Simulation summary

Crystal, System, Theory, Remark, "Ir 4f7/2 BE (vs. EF, one-point calibration to experiment) [eV]", XPS chemical shift of Ir 4f7/2 from the substrate component [eV]
(2×2)-O_fcc/Ir(111) at θ_O = 0.25, "surface Ir atom (bonded to 9 Ir, and to Cl of the adsorbate; 1.2 Å below the adsorbate-free surface's top heavy atom; one of 2 alike) beside intact adsorbed TaCl5, coverage 0.98 per nm²", PBEsol ΔSCF on r²SCAN+rVV10 geometries, "its lab check passed, but had no case like this; at best metastable, as a reacted form is lower; a bond of the surface opens", 60.51, -0.29